First-principles data

* LaCuSb2O7Cl (P4/mmm), at 12 GPa: SevenNet-l3i5 (machine-learned potential) mean atomic volume 14 A^3/atom
* BiCsHIn (P3m1), (0001) in-plane biaxial strain of -1%: BLYP mean atomic volume 37 A^3/atom
* double perovskite CoNbO6Sr2 (Fm-3m): DFT-LDA mean atomic volume 11 A^3/atom
* fcc krypton (Fm-3m): HSE06+D3 mean atomic volume 56 A^3/atom